## In2GaTe3 (P-3m1)
DFT (r2SCAN) results
remark: doubtful
density of states within about 0.4 eV of the Fermi level: 0.426 states/eV per atom

## Cu3Au-type TiIr3, vanadium on the Ir site, 1 in 24
DFT (r2SCAN) results
density of states within about 0.4 eV of the Fermi level: 0.699 states/eV per atom

## Ti5Ga2C3 (R-3m), Si on the Ga site, 1 in 8
DFT (PBEsol) results
density of states within about 0.4 eV of the Fermi level: 0.322 states/eV per atom

## WFePd6 (P4/mmm)
HSE12s results
density of states within about 0.4 eV of the Fermi level: 0.309 states/eV per atom
spin polarisation near the Fermi level: 18.73 %
largest spin moment on one atom: 3.741 μB

## Re4Al11 (P-1), neutral vacant Al site (site 4 of 6), 30-atom cell
hybrid DFT (HSE06) results
density of states within about 0.4 eV of the Fermi level: 0.250 states/eV per atom

## Ti3Se4 (P63/m), Re substituting for Ti, 1 in 12
r2SCAN+rVV10 results
density of states within about 0.4 eV of the Fermi level: 0.590 states/eV per atom

## ordered Ga0.5Al1.5NAs (Pm), neutral Al on the Ga site, 32-atom cell
hybrid DFT (HSE06) results
density of states within about 0.4 eV of the Fermi level: 0.010 states/eV per atom

## CaTiSb2 (R-3m), Hf on the Ti site, 14.3% Hf
BEEF-vdW results
density of states within about 0.4 eV of the Fermi level: 0.486 states/eV per atom

## Sc3ZnAl3Ge2 (P31m)
DFT (r2SCAN) results
density of states within about 0.4 eV of the Fermi level: 0.428 states/eV per atom

## Mo2TiSe3Te3 (Cm)
hybrid DFT (HSE06) results
density of states within about 0.4 eV of the Fermi level: 0.216 states/eV per atom

## NbNi2Al5 (C2/m), Fe on the Ni site, 1 in 8
DFT (r2SCAN) results
density of states within about 0.4 eV of the Fermi level: 0.291 states/eV per atom

## RhPtNiGa (F-43m), Mn on the Pt site, 1 in 8
DFT (r2SCAN) results
density of states within about 0.4 eV of the Fermi level: 0.629 states/eV per atom
spin polarisation near the Fermi level: -57.06 %
net spin moment of the cell: 12.6 μB
largest spin moment on one atom: 3.732 μB

## Hf5TiC6 (P-3m1)
DFT (r2SCAN) results
density of states within about 0.4 eV of the Fermi level: 0.130 states/eV per atom

## Cu2Zn3 (Fdd2), neutral Zn vacancy (site 1 of 2), 30-atom cell
hybrid DFT (HSE06) results
remark: doubtful
density of states within about 0.4 eV of the Fermi level: 0.167 states/eV per atom

## HfRh4Zn2Ga (P4/mmm), neutral vacant Hf site, 32-atom cell
vdW-DF2 results
density of states within about 0.4 eV of the Fermi level: 0.396 states/eV per atom

## Pd3CuO6 (Cmmm), neutral Cu on the Pd site (4-fold site), 30-atom cell
DFT (PBEsol) results
density of states within about 0.4 eV of the Fermi level: 0.346 states/eV per atom

## Pt4Cu3 (R3), Pd on the Pt site (site 1 of 2), 1 in 16
DFT (PBEsol) results
density of states within about 0.4 eV of the Fermi level: 0.810 states/eV per atom

## Ti6Ta2Mo (P-3), neutral Ti on the Ta site, 27-atom cell
r2SCAN+SOC results
density of states within about 0.4 eV of the Fermi level: 1.043 states/eV per atom

## Sn2Si7C (R3m), N on the C site, 1 in 4
r2SCAN+SOC results
density of states within about 0.4 eV of the Fermi level: 0.129 states/eV per atom

## Ca2Ni4ZnP3 (P-4m2), neutral vacant Ca site, 30-atom cell
DFT (PBEsol) results
density of states within about 0.4 eV of the Fermi level: 0.535 states/eV per atom

## Ru17PtRh6 (C2)
TM results
density of states within about 0.4 eV of the Fermi level: 0.966 states/eV per atom

## Pd9AuSn2 (P4/mmm), neutral Au on the Sn site, 24-atom cell
rev-vdW-DF2 results
density of states within about 0.4 eV of the Fermi level: 0.879 states/eV per atom

## ordered Ta1.5Nb0.5WRu (Pmm2), neutral Ta on the Ru site, 32-atom cell
DFT (r2SCAN) results
density of states within about 0.4 eV of the Fermi level: 0.487 states/eV per atom

## Pd5Au4Ag2 (P-1)
hybrid DFT (HSE06) results
density of states within about 0.4 eV of the Fermi level: 0.301 states/eV per atom

## TaNb3S8 (Immm)
DFT (LDA) results
density of states within about 0.4 eV of the Fermi level: 0.563 states/eV per atom

## YCu2O4 (C2/c)
r2SCAN+rVV10 results
remark: doubtful: the cells may differ in a second way, such as a distortion that only some of them made, so their differences needn't come from the stated change
density of states within about 0.4 eV of the Fermi level: 0.230 states/eV per atom
spin polarisation near the Fermi level: 88.00 %
largest spin moment on one atom: 0.381 μB

## Rh2Al5 (P6_3/mmc)
WC results
density of states within about 0.4 eV of the Fermi level: 0.175 states/eV per atom

## Ru2Ni5Ge2Si2 (P3m1), Al on the Ni site (next to 1 Ge, 3 Ni, 6 Ru and 4 Si), 1 in 15
hybrid DFT (HSE06) results
density of states within about 0.4 eV of the Fermi level: 0.277 states/eV per atom

## Ti8C2N3 (C2/m)
hybrid DFT (HSE06) results
density of states within about 0.4 eV of the Fermi level: 0.391 states/eV per atom

## InGa2AlAs4 (C2/m), neutral In vacancy, 32-atom cell
v2-sregTM results
density of states within about 0.4 eV of the Fermi level: 0.408 states/eV per atom

## Ba4MgIn (P4/mmm)
vdW-DF2 results
density of states within about 0.4 eV of the Fermi level: 1.095 states/eV per atom

## Ni8CuRhAl10 (I4/mmm)
DFT (PBEsol) results
density of states within about 0.4 eV of the Fermi level: 0.424 states/eV per atom
energy of mixing from Ni4RhAl5 and Ni4CuAl5 in the P4/mmm structure: 2.134 meV/atom